Simulation summary

| Formula | System | Method | Remark | Length of the shortest adsorbate-to-surface O-Hf bond [Å] | Minimum H-bond length, adsorbate O-H···F (H···acceptor distance) [Å] | Largest-magnitude change in C-O bond length on adsorption (signed) [Å] | Largest-magnitude change in O-H bond length on adsorption (signed) [Å] | Largest C-C bond length change upon adsorption [Å] |
|---|---|---|---|---|---|---|---|---|
| EtCOOH adsorbed on fluorinated monoclinic HfO2(-111), with 18.3 F per nm² | coverage 0.76 per nm², intact | r2SCAN+rVV10 | the surface is metastable, as it has a lower form; a bond of the surface opens | 2.17 | 1.57 | -0.059 | 0.027 | -0.014 |